formula	case	theory	remark	ΔEB(In 3d) with respect to the pristine-film In average [eV]
amorphous In-Ga-Zn oxide (In:Ga:Zn = 1:3:2)	In atom (neighbours O at 1.96, 2.08, 2.10 and 2.14 Å; nearest metal Ga at 3.14 Å; 2.45 Å from the defect) at an O vacancy (charge +2; the missing O was bonded to 1 In, 1 Ga and 2 Zn; nearest metals In at 2.4 Å, Zn at 2.5 Å, Zn at 2.8 Å, Ga at 3.0 Å and Ga at 3.3 Å)	HSE06 ΔSCF on r2SCAN geometries	not checked against measurements; a learned potential made the glass; without the cell's charged background, about 0.2 eV higher per unit of positive charge	0.30